- 4H-SiC (P63mc), C on Si's site next to N on C's site, 4H polytype, charge 0, spin 1/2, on the hexagonal site of C and the quasi-cubic site of Si, about Cs symmetry, nucleus: Si with 4 C at 1.88 to 1.91 Å, 2.66 Å from the atom with the most spin: r²SCAN on HSE06 geometries (remark: the isotropic part lacks core polarization) isotropic ²⁹Si hyperfine coupling a -61.2 MHz, axial ²⁹Si hyperfine coupling b (A∥ = a + 2b) -4.04 MHz
- (101) surface of α-cristobalite SiO<sub>2</sub> with 4.9 Q³ silanols/nm², band of the rock of CH3 bonded to Si (mixed with the antisymmetric Si-C stretch of CH3 bonded to Si; the 2nd highest in wavenumber of 3 such; 2 modes per cell) at the reacting site before the step O-SiMe3* + SiH(NMe2)3 → O-SiH(NMe2)2* + SiMe3(NMe2) (earlier: SiMe3(NMe2) binds at O-H and loses NMe2 as HNMe2), cell covering 1.6 square nanometres: PBEsol (remark: not checked against measurements) infrared intensity (per cell, field normal to the surface) 0.1 km/mol
- hydroxylated monoclinic-phase ZrO<sub>2</sub> (-111), bridging OH density 4.5 per nm², ordered monolayer of the silanetriol C4H12O3Si (O-H* + R-Si(OH)3 → O-Si(OH)2R* + H2O, R = butyl), packing density 2.25 molecules/nm², 1 per supercell: rev-vdW-DF2 (remark: this kind of calculation missed its lab check; such changes were mostly too negative; the silanes aren't cross-linked; protons moved, so the layer isn't quite the equation's product; includes a rearrangement of the surface) change in work function on coating (the step in the vacuum level, with no band bending) -0.70 eV
- Si<sub>0.5</sub>Ge<sub>0.5</sub>(100) with OH at each dimer's Si site and H at its Ge site, arranged on alternate sides of the dimer row, band of the antisymmetric deformation of CH3 bonded to Si (6 modes per cell) at the reacting site after the step O-H* + SiMe3(NMe2) → O-SiMe3* + HNMe2, cell covering 1.2 square nanometres: rev-vdW-DF2 (remark: one random arrangement of the alloy; the product may have lower forms) harmonic wavenumber (intensity-weighted mean) 1400 cm-1
- adsorbed Al(C<sub>2</sub>H<sub>5</sub>)<sub>3</sub> on Al-terminated RuAl(100) carrying 5.6 pre-adsorbed Cl per nm², 1.07 nm² of surface per periodic cell: optB88-vdW//rev-vdW-DF2 (remark: the same calculation in rev-vdW-DF2 missed its lab check on clean surfaces; the search may have missed a lower arrangement of the layer; it binds differently on the clean surface) change in adsorption energy from the clean surface (positive if weaker) -0.24 eV
- BN (F-43m), C on N's site next to Mg on B's site, charge -1, spin 1/2, about C3v symmetry, nucleus: Mg with 3 N at 1.83 Å and 1 C at 1.88 Å, part of the defect, 1.88 Å from the atom with the most spin: DD-PBE0 on HSE06 geometries quadrupole coupling eQVzz/h of ²⁵Mg 12.4 MHz, net spin on the atom (in its Voronoi cell) 0.091 electrons
- loss of one F atom from adsorbed SiF<sub>3</sub> to the Ir(100) surface, leaving SiF<sub>2</sub>* and F*: RPBE//rev-vdW-DF2 activation barrier from the adsorbed reactant 1.36 eV
- rock-salt MgO, pair made of scandium on the magnesium site and scandium on the magnesium site, ground-state configuration in each charge state: DD-r²SCAN (remark: not checked against measurements) transition level above valence band (+1/0) 7.29 eV, pressure coefficient of the transition level's height above the valence band (+1/0) 8 meV/GPa, pressure coefficient of the transition level's depth below the conduction band (+1/0) 57 meV/GPa
- gaseous AsH(NEtMe)2, name: bis(ethylmethylamino)arsine: binary-encounter-Bethe (BEB) theory on G0W0 levels//ωB97X-D3(BJ) (remark: this method missed its lab check) peak total electron-impact ionization cross section 27.7 Å²
- initially bare diamond(100), with symmetric dimers (2×1), after adsorbing 1.0 HF per nm², simulation cell with a 1.01 nm² cross-section parallel to the surface: r²SCAN+rVV10 (remark: r2SCAN+rVV10's magnetism here may be an artefact; this method missed its lab check on level shifts) highest occupied level of the slab's upper half (relative to vacuum) -5.96 eV, lowest unoccupied level of the slab's upper half (relative to vacuum) -4.05 eV
- a-In–Ga–Zn–O with cation ratio In:Ga:Zn = 5:1:6, In atom (with a share of the trapped electrons; neighbours O at 2.05, 2.18 and 2.18 Å; nearest metal In at 2.89 Å; 1.56 Å from the defect) at an O vacancy (charge 0; the missing O was bonded to 2 In and 2 Zn; nearest metals In at 1.6 Å, In at 1.9 Å, Zn at 2.3 Å, Zn at 2.7 Å and Zn at 2.9 Å): r2SCAN (remark: such values missed their lab check, which had only other elements; a learned potential made the glass) quadrupole coupling C_Q of ¹¹⁵In -377 MHz, field-gradient asymmetry η 0.64
- monoclinic HfO<sub>2</sub>, pair made of carbon on the oxygen site and tin on the hafnium site, at the O site with 3 Hf neighbors (average distance 2.08 Å), spin moment 2 μB in the 0 charge state and 1 μB in the -1 charge state, with the -1 charge state in a metastable structure: DD-r²SCAN + one-dimensional multiphonon theory with HSE06 coupling (remark: one charge is never the lowest (negative U); the spin is unsure; such values missed their lab check badly, and real capture can be far faster) direct multiphonon capture cross-section at 300 K (electron capture at charge 0) 9.1e-24 cm²
- Y-doped polar orthorhombic HfO<sub>2</sub> (Pca2₁) with Y on 12.5% of cation sites and charge-compensating vacancies on 3.12% of O sites, biaxially strained (+2%) (001) film, single Hf<sub>28</sub>Y<sub>4</sub>O<sub>62</sub> SQS, coherent polarization reversal by exchange of the polar and nonpolar spacer layers: r²SCAN+rVV10 (remark: this method missed its lab check; real films switch at far lower fields) intrinsic coercive field from the path's steepest slope (forward) 9.9 MV/cm, intrinsic coercive field from the path's steepest slope (backward) 4.7 MV/cm
- H atom transfer from adsorbed AlH<sub>2</sub>Cl to the Al-terminated NiAl(100) surface, leaving AlHCl*: r²SCAN+rVV10//rev-vdW-DF2 (remark: the same calculation in rev-vdW-DF2 missed its lab check) activation barrier from the adsorbed reactant 0.49 eV, energy of the transition state relative to the gas-phase reactant -2.49 eV
- wurtzite AlN, iridium on the aluminum site, charge -2, spin 1, about C3v symmetry, nucleus: Al with 4 N at 1.87 to 1.90 Å, 5.16 Å from the atom with the most spin, mean of 6 alike: PBEsol on HSE06 geometries quadrupole coupling eQVzz/h of ²⁷Al 2.20 MHz, net spin on the atom (in its Voronoi cell) 0.002 electrons
- amorphous In-Ga oxide (In:Ga = 3:1), Ga atom (bonded to 4 O; 3.41 Å from the defect) at an O vacancy holding one H (charge +1; as H on metal; the missing O was bonded to 3 In and 1 Ga; nearest metals Ga at 1.8 Å, In at 2.2 Å, In at 2.3 Å, In at 2.8 Å and Ga at 3.4 Å): r2SCAN (remark: such values missed their lab check; a learned potential made the glass) quadrupole coupling C_Q of ⁷¹Ga -12.4 MHz, field-gradient asymmetry η 0.65